Relaxed structures from a DFT study of a regular O atom near the interface of SiO2 on Si0.75Ge0.25(001) strained to Si

They can include metastable forms and reference structures, such as a clean host or a free molecule. Learned potentials proposed many of the starting structures, and made any amorphous part.

A reaction's end (Ge20H7O69Si113, charge +1), relaxed in r2SCAN:
209
Lattice="10.8886 0 0 0 10.8886 0 0.5327 0.1803 30.2467" pbc="T T T"
O 8.333 2.713 0.246
O 2.818 8.2 0.153
Si 4.403 4.121 0.632
Si 1.659 7.105 0.591
Si 3.937 9.323 0.625
Si 1.28 1.285 0.708
Si 7.452 7.379 0.748
Si 9.141 9.106 0.734
Si 7.252 1.573 0.757
Si 9.449 3.782 0.83
Si 2.813 5.419 1.841
Si 5.582 8.204 1.933
Si 2.825 0.042 1.964
Si 5.683 2.774 2.046
Si 8.322 5.527 1.956
Si 0.094 8.206 1.956
Si 8.292 10.851 2.085
Si 0.05 2.613 2.176
Si 4.205 6.777 3.25
Si 4.215 1.405 3.314
Si 1.503 4.075 3.313
Si 1.469 9.554 3.333
Si 7.002 4.153 3.387
Si 9.7 6.807 3.364
Si 6.853 9.551 3.397
Si 9.614 1.277 3.509
Si 2.869 8.171 4.641
Si 2.877 2.76 4.7
Ge 0.137 5.411 4.749
Ge 5.533 5.445 4.732
Si 8.296 8.187 4.698
Si 8.311 2.755 4.768
Ge 0.123 10.818 4.83
Ge 5.504 10.908 4.775
Ge 1.518 1.393 6.137
Si 4.191 4.076 6.144
Ge 1.535 6.831 6.116
Ge 6.944 6.838 6.132
Si 4.152 9.497 6.127
Ge 6.927 1.405 6.159
Si 9.661 4.057 6.167
Si 9.609 9.474 6.179
Si 11.014 2.721 7.544
Si 5.546 2.75 7.535
Si 2.865 5.441 7.526
Si 8.301 5.427 7.508
Si 11.002 8.147 7.518
Si 5.54 8.188 7.513
Si 2.84 10.868 7.517
Si 8.286 10.881 7.528
Si 4.18 1.374 8.855
Si 9.629 1.366 8.896
Si 1.511 4.064 8.882
Si 6.947 4.076 8.883
Si 4.201 6.823 8.894
Si 9.651 6.784 8.87
Si 1.474 9.507 8.873
Si 6.914 9.526 8.879
Si 8.289 8.151 10.206
Ge 5.52 10.901 10.249
Si 2.877 2.729 10.256
Si 8.301 2.745 10.278
Ge 5.564 5.423 10.271
Ge 11.001 5.396 10.262
Si 2.844 8.188 10.26
Ge 10.976 10.847 10.27
Ge 1.505 1.363 11.647
Si 9.587 9.461 11.632
Ge 6.885 1.412 11.677
Si 4.212 4.059 11.68
Si 9.655 4.057 11.699
Ge 1.51 6.784 11.666
Ge 6.977 6.804 11.678
Si 4.166 9.554 11.66
Si 11.037 2.712 13.043
Si 10.922 8.09 12.998
Si 5.546 8.202 12.971
Si 8.221 10.832 12.963
Si 5.542 2.776 13.143
Si 2.907 5.418 13.059
Si 8.335 5.418 13.1
Si 2.82 10.876 13.084
Si 9.612 1.268 14.246
Si 1.408 9.41 14.305
Si 1.551 4.05 14.408
Si 4.272 6.86 14.367
Si 6.924 9.47 14.384
Si 4.108 1.441 14.484
Si 6.96 4.135 14.512
Si 9.645 6.793 14.507
Si 10.916 10.752 15.581
Si 8.414 2.676 15.684
Si 2.76 8.086 15.676
Ge 5.303 10.669 15.661
Ge 11.091 5.402 15.826
Si 8.287 8.217 15.834
Si 3.019 2.97 15.947
Ge 5.78 5.751 15.862
O 1.075 0.908 16.289
H 6.17 0.689 16.796
Si 10.096 3.621 17.01
Si 4.239 4.573 17.083
Si 3.845 9.517 17.133
Si 9.476 9.743 17.103
Si 1.824 6.519 17.155
Si 7.548 1.305 17.331
Si 0.824 2 17.464
O 2.333 2.616 17.453
Ge 6.945 7.204 17.527
O 3.053 5.563 17.67
O 8.432 10.896 17.698
H 2.939 10.513 17.766
O 5.088 3.896 18.299
H 9.609 3.989 18.352
O 10.069 8.964 18.411
O 1.147 7.185 18.474
O 6.998 2.071 18.63
Si 5.33 8.575 18.628
O 0.331 1.191 18.772
Si 6.364 3.468 19.185
O 7.559 4.559 19.203
O 9.616 6.453 19.226
Si 10.685 7.683 19.205
Si 8.032 6.104 19.439
O 5.885 9.912 19.418
O 4.772 7.546 19.778
Si 10.944 1.259 20.369
O 9.352 1.195 20.716
O 5.821 3.215 20.657
O 11.093 8.178 20.683
O 0.679 2.651 20.861
Si 5.64 10.455 20.941
O 4.679 0.858 21.009
O 7.763 6.413 21.015
O 0.736 10.816 21.005
O 3.248 3.004 21.271
Si 4.563 7.707 21.39
Si 4.711 2.401 21.505
O 7.066 10.891 21.523
O 1.589 5.015 21.622
Si 10.97 9.475 21.649
O 3.039 7.307 21.731
Si 8.609 0.273 21.843
Si 1.764 3.395 21.796
O 4.926 9.247 21.76
O 9.385 9.741 21.878
O 5.523 6.719 22.218
Si 7.019 6.163 22.449
Si 2.333 6.106 22.561
O 6.999 4.597 22.883
O 5.219 2.565 23.03
O 0.813 9.195 23.047
O 8.714 1.004 23.267
O 1.463 2.872 23.289
O 3.478 5.272 23.343
O 7.69 7.02 23.641
O 1.345 6.716 23.673
Si 6.219 3.546 23.858
H 1.911 3.264 24.047
Si 0.672 8.082 24.212
O 10.021 7.769 24.486
Si 8.088 1.234 24.734
O 7.22 2.601 24.699
O 5.35 4.415 24.908
Si 3.915 5.148 24.888
Si 8.59 7.254 24.967
O 7.183 10.825 25.141
O 2.749 4.216 25.533
O 4.019 6.604 25.565
O 1.36 8.615 25.551
O 9.328 1.446 25.746
O 8.726 5.84 25.759
O 7.981 8.406 25.934
O 5.452 8.838 25.934
H 2.815 10.622 26.072
Si 6.886 9.582 26.153
O 0.756 2.706 26.375
Si 4.547 7.687 26.653
Si 2.151 9.463 26.678
Si 2.03 3.586 26.838
Si 10.157 2.252 26.869
O 9.357 3.625 27.213
Si 8.965 5.203 27.231
O 3.27 8.445 27.302
O 3.105 2.637 27.575
O 6.918 10.212 27.649
O 5.272 4.176 27.653
O 1.621 4.81 27.799
O 5.406 6.854 27.755
O 1.105 9.988 27.798
O 10.171 6.047 27.939
O 5.361 1.47 27.969
O 10.351 1.212 28.105
O 7.596 5.365 28.065
Si 4.556 2.841 28.25
Si 6.013 5.464 28.329
Si 6.145 0.259 28.719
Si 0.579 5.55 28.783
Si 11.017 10.79 28.804
O 9.907 9.762 29.404
O 1.382 6.753 29.504
O 5.099 10.217 29.537
H 7.7 7.327 29.56
O 7.217 0.958 29.698
O 4.41 3.133 29.84
O 10.93 4.468 29.85
O 5.754 5.385 29.936
H 2.338 2.406 29.963
O 0.935 0.357 30.126

A reaction's end (Ge20H7O69Si113, charge +1), relaxed in r2SCAN:
209
Lattice="10.8886 0 0 0 10.8886 0 0.5327 0.1803 30.2467" pbc="T T T"
O 8.336 2.709 0.246
O 2.821 8.197 0.154
Si 4.407 4.12 0.629
Si 1.663 7.102 0.593
Si 3.942 9.319 0.626
Si 1.287 1.279 0.707
Si 9.146 9.103 0.74
Si 7.255 1.567 0.756
Si 9.452 3.778 0.831
Si 7.455 7.378 0.752
Si 2.818 5.416 1.844
Si 5.585 8.202 1.937
Si 2.832 0.039 1.967
Si 5.687 2.772 2.045
Si 8.326 5.524 1.958
Si 0.099 8.204 1.961
Si 8.295 10.849 2.09
Si 0.053 2.607 2.176
Si 4.219 1.405 3.318
Si 1.506 4.071 3.314
Si 4.208 6.776 3.256
Si 1.473 9.554 3.338
Si 7.005 4.151 3.39
Si 9.703 6.805 3.368
Si 6.855 9.55 3.402
Si 9.617 1.276 3.515
Si 2.873 8.172 4.648
Si 2.88 2.76 4.704
Ge 5.537 5.445 4.737
Si 8.298 8.183 4.702
Si 8.314 2.755 4.774
Ge 0.141 5.409 4.753
Ge 0.126 10.819 4.837
Ge 5.51 10.909 4.781
Ge 1.522 1.395 6.145
Si 4.194 4.078 6.15
Ge 1.537 6.833 6.122
Ge 6.946 6.838 6.141
Si 4.155 9.5 6.134
Ge 6.932 1.408 6.168
Si 9.665 4.058 6.174
Si 9.609 9.472 6.182
Si 5.548 2.754 7.542
Si 2.869 5.444 7.532
Si 8.304 5.426 7.517
Si 11.002 8.149 7.523
Si 5.542 8.192 7.522
Si 2.846 10.872 7.528
Si 8.291 10.879 7.535
Si 11.017 2.724 7.553
Si 4.185 1.381 8.868
Si 9.638 1.359 8.904
Si 1.516 4.069 8.891
Si 6.949 4.076 8.895
Si 4.2 6.829 8.903
Si 9.653 6.787 8.877
Si 1.472 9.512 8.878
Si 6.913 9.533 8.89
Si 8.294 8.159 10.211
Si 2.883 2.738 10.271
Si 8.299 2.727 10.279
Ge 5.566 5.431 10.28
Ge 11.005 5.401 10.27
Si 2.838 8.197 10.266
Ge 5.522 10.91 10.268
Ge 10.996 10.859 10.291
Si 9.594 9.47 11.637
Ge 1.531 1.371 11.681
Ge 6.891 1.41 11.709
Si 9.662 4.036 11.684
Si 4.219 4.067 11.695
Ge 1.511 6.792 11.68
Ge 6.972 6.825 11.681
Si 4.144 9.572 11.669
Si 10.924 8.108 13.011
Si 5.529 8.226 12.964
Si 8.23 10.813 12.991
Si 11.047 2.719 13.06
Si 2.909 5.428 13.073
Si 8.321 5.388 13.054
Si 2.854 10.912 13.144
Si 5.535 2.78 13.167
Si 9.59 1.3 14.263
Si 1.42 9.421 14.329
Si 1.566 4.057 14.431
Si 9.651 6.724 14.446
Si 4.266 6.888 14.367
Si 6.829 9.532 14.394
Si 6.977 4.133 14.508
Si 4.183 1.432 14.576
Si 10.976 10.844 15.578
Si 8.383 2.668 15.725
Si 8.099 8.014 15.67
Si 2.818 8.164 15.704
Ge 11.098 5.415 15.837
Ge 5.8 5.777 15.841
Ge 5.576 10.919 15.913
Si 3.052 3 15.979
H 9.177 9.063 16.115
O 1.148 0.998 16.25
Si 10.086 3.634 17.016
Si 4.23 4.648 17.112
Si 1.82 6.602 17.129
Si 3.952 9.622 17.103
Si 7.273 1.195 17.156
Si 9.633 10.034 17.319
Si 0.847 2.049 17.461
O 2.35 2.672 17.5
Ge 6.963 7.215 17.58
O 3.039 5.646 17.664
O 8.343 10.921 17.692
H 3.015 10.545 17.803
H 9.656 3.99 18.379
O 5.041 4.052 18.387
O 1.111 7.271 18.436
O 6.78 2.044 18.453
O 9.965 8.975 18.479
Si 5.329 8.603 18.638
O 11.189 1.143 18.712
Si 6.328 3.44 19.141
O 7.575 4.489 19.175
O 9.621 6.429 19.223
Si 10.659 7.679 19.224
Si 8.044 6.031 19.436
O 5.924 9.9 19.46
O 4.769 7.556 19.772
Si 10.951 1.246 20.329
O 5.867 3.129 20.636
O 9.366 1.203 20.709
O 11.074 8.163 20.699
O 0.728 2.636 20.77
O 4.657 0.815 21.045
O 7.777 6.344 21.009
Si 5.654 10.44 20.975
O 0.737 10.799 20.964
O 3.282 3.011 21.237
Si 4.578 7.688 21.387
Si 4.727 2.371 21.494
O 1.601 5.006 21.584
Si 10.968 9.477 21.65
O 7.069 10.923 21.552
Si 1.788 3.386 21.739
O 3.048 7.302 21.727
Si 8.618 0.295 21.849
O 4.968 9.214 21.792
O 9.387 9.759 21.878
O 5.528 6.671 22.191
Si 7.023 6.122 22.443
Si 2.329 6.098 22.54
O 7.006 4.561 22.886
O 5.214 2.55 23.024
O 0.818 9.205 23.045
O 1.456 2.847 23.221
O 8.739 1.025 23.272
O 3.462 5.262 23.336
O 1.32 6.708 23.633
O 7.687 6.992 23.629
Si 6.211 3.523 23.861
H 1.894 3.229 23.99
Si 0.665 8.073 24.195
O 10.009 7.776 24.458
Si 8.093 1.226 24.738
O 7.204 2.58 24.712
O 5.338 4.404 24.898
Si 3.905 5.139 24.88
Si 8.588 7.24 24.954
O 7.199 10.804 25.125
O 2.739 4.209 25.523
O 1.355 8.582 25.542
O 4.016 6.597 25.554
O 8.746 5.831 25.749
O 9.325 1.439 25.759
O 7.973 8.384 25.926
O 5.449 8.832 25.928
H 2.797 10.602 26.047
Si 6.887 9.57 26.145
O 0.756 2.698 26.375
Si 4.543 7.679 26.644
Si 2.14 9.446 26.665
Si 2.03 3.579 26.834
Si 10.159 2.247 26.877
O 9.36 3.622 27.217
Si 8.973 5.201 27.227
O 3.265 8.436 27.293
O 3.111 2.635 27.569
O 5.282 4.167 27.648
O 6.919 10.208 27.638
O 5.4 6.847 27.748
O 1.622 4.803 27.797
O 1.092 9.975 27.781
O 10.177 6.045 27.939
O 5.364 1.462 27.971
O 10.356 1.21 28.113
O 7.599 5.373 28.052
Si 4.561 2.836 28.248
Si 6.017 5.46 28.323
Si 6.151 0.251 28.716
Si 0.583 5.545 28.784
Si 11.022 10.781 28.803
O 9.912 9.76 29.41
O 1.387 6.747 29.506
O 5.107 10.207 29.536
H 7.701 7.328 29.565
O 7.223 0.95 29.695
O 4.413 3.133 29.836
O 10.931 4.463 29.85
O 5.76 5.381 29.93
H 2.341 2.407 29.966
O 0.959 0.344 30.114

A reaction's end (Ge20H7O69Si113, charge +1), relaxed in r2SCAN:
209
Lattice="10.8886 0 0 0 10.8886 0 0.5327 0.1803 30.2467" pbc="T T T"
O 8.333 2.715 0.245
O 2.821 8.204 0.151
Si 4.407 4.12 0.629
Si 1.664 7.109 0.591
Si 3.943 9.325 0.624
Si 1.289 1.282 0.705
Si 9.147 9.106 0.743
Si 7.256 1.57 0.755
Si 9.448 3.785 0.831
Si 7.456 7.383 0.755
Si 2.817 5.421 1.84
Si 5.585 8.209 1.937
Si 2.834 0.046 1.966
Si 5.686 2.773 2.045
Si 8.325 5.529 1.962
Si 0.1 8.208 1.962
Si 8.296 10.854 2.089
Si 0.053 2.613 2.17
Si 4.219 1.411 3.319
Si 1.504 4.078 3.311
Si 4.206 6.782 3.252
Si 1.473 9.561 3.337
Si 7.001 4.156 3.39
Si 9.703 6.812 3.37
Si 6.855 9.557 3.402
Si 9.617 1.284 3.512
Si 2.872 8.178 4.646
Si 2.878 2.767 4.702
Ge 5.534 5.452 4.736
Si 8.299 8.193 4.702
Ge 5.51 0.028 4.782
Si 8.313 2.762 4.772
Ge 0.141 5.416 4.752
Ge 0.125 10.826 4.834
Ge 1.52 1.403 6.141
Si 4.19 4.086 6.149
Ge 1.535 6.841 6.12
Ge 6.944 6.846 6.136
Si 4.154 9.507 6.132
Ge 6.93 1.416 6.167
Si 9.663 4.066 6.171
Si 9.609 9.483 6.184
Si 11.015 2.732 7.549
Si 5.547 2.763 7.541
Si 8.302 5.436 7.512
Si 2.866 5.453 7.532
Si 5.542 8.199 7.518
Si 11.003 8.159 7.523
Si 2.843 10.88 7.523
Si 8.288 10.891 7.538
Si 4.181 1.389 8.863
Si 9.634 1.376 8.905
Si 1.511 4.077 8.887
Si 6.947 4.091 8.891
Si 4.201 6.838 8.9
Si 9.649 6.797 8.873
Si 1.476 9.52 8.879
Si 6.91 9.539 8.889
Si 8.291 8.166 10.213
Si 2.88 2.748 10.264
Si 8.297 2.752 10.281
Ge 5.566 5.444 10.281
Ge 10.999 5.41 10.266
Si 2.846 8.205 10.268
Ge 5.513 10.913 10.262
Ge 10.989 10.865 10.283
Si 9.595 9.476 11.636
Ge 1.523 1.379 11.665
Ge 6.882 1.423 11.686
Si 4.214 4.08 11.69
Si 9.649 4.069 11.697
Ge 1.511 6.797 11.668
Ge 6.969 6.834 11.689
Si 4.151 9.575 11.682
Si 11.043 2.734 13.04
Si 10.931 8.107 13.003
Si 5.546 8.239 12.989
Si 8.216 10.83 12.967
Si 2.905 5.44 13.07
Si 8.322 5.429 13.091
Si 2.83 10.91 13.13
Si 5.53 2.785 13.151
Si 9.596 1.3 14.225
Si 1.399 9.431 14.329
Si 1.55 4.065 14.416
Si 4.258 6.9 14.373
Si 6.878 9.537 14.411
Si 4.151 1.439 14.537
Si 6.961 4.135 14.505
Si 9.646 6.793 14.485
Si 10.873 10.786 15.58
Si 8.412 2.674 15.694
Si 2.804 8.177 15.714
Ge 11.084 5.421 15.822
Ge 5.752 5.74 15.842
Si 8.248 8.195 15.784
Ge 5.53 10.911 15.859
Si 3.02 2.983 15.955
O 1.057 0.888 16.312
Si 10.094 3.628 17.012
Si 7.179 1.256 17.064
Si 4.187 4.622 17.096
Si 1.802 6.595 17.125
Si 3.953 9.63 17.125
Si 9.443 9.682 17.065
Si 0.816 2.004 17.465
O 2.327 2.609 17.459
Ge 6.941 7.159 17.498
O 3.005 5.622 17.665
H 3.039 10.564 17.838
O 8.222 10.835 17.764
O 6.749 2.033 18.422
O 4.995 4.016 18.374
H 9.642 3.977 18.369
O 1.088 7.264 18.427
O 9.941 8.975 18.451
H 7.716 10.44 18.517
Si 5.371 8.567 18.602
O 11.19 1.191 18.767
Si 6.299 3.44 19.117
O 7.55 4.477 19.13
O 9.594 6.419 19.195
Si 10.626 7.678 19.196
Si 8.014 6.026 19.394
O 6.086 9.843 19.439
O 4.774 7.557 19.749
Si 10.941 1.241 20.365
O 5.862 3.132 20.618
O 9.346 1.175 20.718
O 11.04 8.151 20.677
O 4.698 0.801 20.947
O 0.691 2.618 20.874
Si 5.691 10.422 20.942
O 7.754 6.318 20.976
O 0.722 10.784 20.986
O 3.272 2.957 21.231
Si 4.574 7.682 21.362
Si 4.732 2.344 21.463
O 1.62 4.979 21.606
Si 10.957 9.45 21.645
O 7.075 10.913 21.576
O 3.05 7.286 21.71
O 4.957 9.219 21.736
Si 1.799 3.361 21.784
Si 8.628 0.275 21.878
O 9.376 9.73 21.895
O 5.532 6.688 22.182
Si 7.019 6.11 22.421
Si 2.347 6.083 22.544
O 6.979 4.551 22.869
O 5.229 2.503 22.994
O 0.817 9.167 23.032
O 8.765 1.004 23.294
O 1.525 2.839 23.282
O 3.493 5.259 23.333
O 1.35 6.691 23.649
O 7.702 6.97 23.605
Si 6.205 3.494 23.841
H 1.956 3.249 24.04
Si 0.672 8.052 24.197
O 10.02 7.739 24.461
O 7.212 2.568 24.693
Si 8.102 1.218 24.751
O 5.329 4.351 24.895
Si 3.918 5.127 24.881
Si 8.588 7.22 24.942
O 7.204 10.799 25.132
O 2.733 4.224 25.528
O 1.353 8.586 25.538
O 4.052 6.583 25.552
O 8.728 5.814 25.746
O 9.327 1.439 25.776
O 7.972 8.373 25.906
O 5.451 8.833 25.933
Si 6.893 9.561 26.147
H 2.805 10.595 26.055
O 0.759 2.705 26.388
Si 4.552 7.673 26.647
Si 2.143 9.438 26.667
Si 2.036 3.584 26.842
Si 10.164 2.248 26.89
O 9.36 3.62 27.228
Si 8.976 5.199 27.228
O 3.263 8.418 27.286
O 3.127 2.636 27.557
O 5.297 4.171 27.648
O 6.93 10.199 27.641
O 1.639 4.801 27.817
O 5.412 6.85 27.756
O 1.097 9.968 27.784
O 10.191 6.047 27.915
O 5.377 1.464 27.965
O 10.367 1.208 28.122
O 7.611 5.378 28.066
Si 4.574 2.837 28.243
Si 6.027 5.462 28.331
Si 6.159 0.249 28.714
Si 0.586 5.553 28.782
Si 11.03 10.776 28.808
O 9.915 9.757 29.411
O 1.384 6.759 29.503
O 5.109 10.211 29.531
H 7.705 7.334 29.567
O 7.229 0.949 29.694
O 4.417 3.134 29.831
O 10.919 4.479 29.847
O 5.765 5.382 29.936
H 2.339 2.405 29.957
O 0.968 0.336 30.119

A reaction's end (Ge20H7O69Si113, charge +1), relaxed in HSE06:
209
Lattice="10.8886 0 0 0 10.8886 0 0.5327 0.1803 30.2467" pbc="T T T"
O 2.832 8.201 0.17
O 8.336 2.72 0.271
Si 4.421 4.136 0.636
Si 1.675 7.106 0.605
Si 3.954 9.322 0.636
Si 1.294 1.286 0.715
Si 7.26 1.572 0.767
Si 7.473 7.386 0.781
Si 9.164 9.114 0.758
Si 9.451 3.786 0.853
Si 2.833 5.429 1.855
Si 2.833 0.039 1.972
Si 8.333 5.532 1.985
Si 0.111 8.207 1.973
Si 5.596 8.21 1.951
Si 5.691 2.778 2.051
Si 8.303 10.858 2.099
Si 0.062 2.613 2.184
Si 4.221 1.413 3.319
Si 1.517 4.079 3.317
Si 4.217 6.787 3.265
Si 1.483 9.557 3.347
Si 7.007 4.156 3.4
Si 9.713 6.816 3.382
Si 6.865 9.56 3.409
Si 9.622 1.286 3.521
Si 2.888 2.769 4.707
Ge 5.542 5.454 4.744
Si 2.883 8.181 4.655
Si 8.309 8.198 4.708
Ge 5.516 0.033 4.783
Si 8.321 2.765 4.778
Ge 0.153 5.417 4.758
Ge 0.133 10.826 4.839
Ge 1.528 1.405 6.145
Ge 1.546 6.843 6.128
Ge 6.954 6.85 6.141
Si 4.163 9.511 6.137
Ge 6.938 1.42 6.171
Si 4.198 4.087 6.155
Si 9.671 4.068 6.175
Si 9.617 9.486 6.19
Si 5.555 2.767 7.544
Si 8.312 5.438 7.514
Si 2.877 5.455 7.537
Si 5.55 8.204 7.521
Si 11.011 8.162 7.525
Si 2.852 10.882 7.525
Si 8.3 10.897 7.54
Si 0.133 2.735 7.551
Si 4.189 1.393 8.861
Si 9.643 1.383 8.909
Si 1.52 4.079 8.886
Si 6.956 4.094 8.89
Si 4.208 6.843 8.903
Si 9.656 6.8 8.872
Si 1.485 9.522 8.877
Si 6.922 9.544 8.884
Si 8.299 8.172 10.204
Si 2.888 2.75 10.259
Si 8.305 2.76 10.283
Ge 5.576 5.448 10.279
Ge 11.008 5.413 10.262
Si 2.852 8.21 10.267
Ge 5.528 10.919 10.256
Ge 11 10.869 10.282
Si 9.6 9.48 11.628
Ge 1.536 1.382 11.667
Ge 6.891 1.429 11.689
Si 4.219 4.079 11.683
Si 9.656 4.079 11.697
Ge 1.515 6.801 11.669
Ge 6.978 6.844 11.682
Si 4.165 9.581 11.67
Si 11.042 2.733 13.033
Si 10.933 8.118 12.998
Si 5.548 8.242 12.979
Si 8.227 10.83 12.962
Si 5.536 2.792 13.148
Si 2.912 5.438 13.06
Si 8.335 5.45 13.085
Si 2.862 10.917 13.123
Si 9.604 1.298 14.225
Si 1.426 9.439 14.3
Si 1.551 4.064 14.397
Si 4.263 6.898 14.359
Si 6.88 9.538 14.398
Si 4.178 1.44 14.549
Si 6.968 4.155 14.481
Si 9.642 6.821 14.493
Si 10.907 10.779 15.554
Si 8.395 2.684 15.662
Si 2.803 8.167 15.69
Ge 11.086 5.423 15.798
Ge 5.763 5.753 15.83
Si 8.219 8.212 15.802
Si 3.011 2.983 15.939
Ge 5.553 10.889 15.876
O 1.053 0.885 16.327
Si 10.078 3.635 16.978
Si 9.474 9.691 17.038
Si 7.206 1.262 17.069
Si 4.191 4.618 17.065
Si 1.806 6.584 17.108
Si 3.943 9.61 17.106
O 2.311 2.628 17.441
Si 0.806 2.02 17.454
Ge 6.914 7.173 17.518
O 3.016 5.619 17.637
H 3.025 10.558 17.791
O 8.394 10.966 17.756
O 5.011 3.992 18.323
H 9.606 3.999 18.325
O 6.801 2.043 18.431
O 1.081 7.236 18.411
O 9.981 8.981 18.415
Si 5.316 8.561 18.627
H 8.624 0.311 18.679
O 11.189 1.232 18.779
Si 6.288 3.434 19.116
O 7.526 4.484 19.176
O 9.574 6.435 19.186
Si 10.627 7.674 19.173
Si 7.999 6.035 19.405
O 5.928 9.846 19.466
O 4.727 7.532 19.76
Si 10.912 1.222 20.369
O 9.289 1.064 20.616
O 5.785 3.102 20.59
O 11.039 8.153 20.651
O 4.644 0.778 21.024
O 0.595 2.592 20.957
O 7.752 6.341 20.985
Si 5.616 10.387 20.972
O 0.696 10.774 20.986
O 3.199 2.918 21.25
Si 4.537 7.652 21.372
Si 4.675 2.333 21.473
Si 10.945 9.43 21.638
O 7.034 10.839 21.573
O 1.568 4.941 21.663
O 3.019 7.233 21.714
Si 8.582 0.215 21.846
Si 1.742 3.325 21.834
O 4.893 9.184 21.778
O 9.364 9.694 21.895
O 5.519 6.672 22.18
Si 7.011 6.114 22.421
Si 2.318 6.053 22.571
O 6.971 4.55 22.85
O 5.191 2.533 22.989
O 0.811 9.148 23.018
O 8.741 0.998 23.231
O 1.498 2.802 23.333
O 3.471 5.24 23.354
O 7.688 6.958 23.618
O 1.336 6.683 23.674
Si 6.193 3.5 23.823
H 1.939 3.219 24.079
Si 0.66 8.051 24.198
O 10.005 7.748 24.449
O 7.204 2.557 24.647
Si 8.109 1.221 24.706
O 5.336 4.355 24.891
Si 3.922 5.123 24.893
Si 8.582 7.225 24.944
O 7.227 10.803 25.124
O 4.069 6.584 25.546
O 1.333 8.601 25.533
O 2.746 4.224 25.555
O 9.347 1.471 25.704
O 8.743 5.829 25.756
O 7.971 8.382 25.901
O 5.459 8.84 25.94
H 2.801 10.597 26.046
Si 6.898 9.574 26.145
O 0.769 2.706 26.399
Si 4.558 7.675 26.641
Si 2.138 9.441 26.658
Si 10.163 2.247 26.858
Si 2.04 3.585 26.862
O 9.359 3.617 27.207
Si 8.98 5.197 27.229
O 3.261 8.417 27.262
O 3.127 2.642 27.584
O 6.925 10.22 27.634
O 5.303 4.169 27.658
O 1.631 4.796 27.833
O 5.409 6.847 27.751
O 1.103 9.967 27.784
O 10.19 6.032 27.935
O 5.371 1.468 27.994
O 10.338 1.18 28.068
O 7.611 5.378 28.058
Si 4.576 2.845 28.262
Si 6.03 5.464 28.33
Si 6.164 0.254 28.726
Si 0.586 5.547 28.803
Si 11.027 10.783 28.793
O 9.934 9.762 29.428
O 1.391 6.746 29.525
H 7.728 7.324 29.595
O 5.13 10.207 29.55
O 7.234 0.954 29.706
O 4.42 3.155 29.844
O 10.921 4.482 29.872
O 5.773 5.391 29.934
H 2.386 2.422 30.006
O 0.964 0.389 30.084
